{"formula": "(001)-oriented Ni2Cu surface", "sg": "I41/amd, #141", "case": "10.5 Å slab", "xc": "HISS", "magnetic moment per atom [Bohr magnetons per atom]": 0.6}
{"formula": "(010)-oriented FeBi2SnO6 surface", "sg": "P21/c, #14", "case": "12.0 Å slab", "xc": "HSE06", "magnetic moment per atom [Bohr magnetons per atom]": 0.4}